B2 RuAl, Ti dopant on a Ru site, 1 in 16 by BEEF-vdW → density of states within about 0.4 eV of the Fermi energy 0.664 states/eV per atom
TiAl3-type Pd3In in I4/mmm, tetragonal, Y dopant on an In site, 12.5% Y by HSE06 → density of states within about 0.4 eV of the Fermi energy 0.285 states/eV per atom
Pd7CuAs2 in I4/mmm, tetragonal, Si dopant on an As site, 1 in 6 by PET-OMat-S (machine-learned potential) → energy of substitution -0.91 eV
Ga3AlN2P2 in Amm2, Pb substituting for Al, 1 in 4 by r²SCAN → net magnetic moment of the simulation cell (spin only) 0.926 Bohr magnetons, maximum spin magnetic moment on a single atom 0.190 Bohr magnetons
ScPd7As2 in I4/mmm, tetragonal, (100) slab, 6.0 Å film by HISS → computed band-gap energy 0.00 eV
Zr3S2Se3Te, 2D sheet by HSE12 → computed max. energy gap near EF 0.902 eV, computed E_LUMO − E_HOMO 0.902 eV
2H-YCuO2 in P6_3/mmc, hexagonal, Cd dopant on a Cu site, 1 in 8 by AK13 → computed max. energy gap near EF 1.222 eV, computed E_LUMO − E_HOMO 0.285 eV [lab value: undoped YCuO2 (phase not stated): optical gap = 3.5 eV]
Hf3Zr3CoAlIn in P-6, hexagonal by mBEEF → heat of formation -0.29 eV atom⁻¹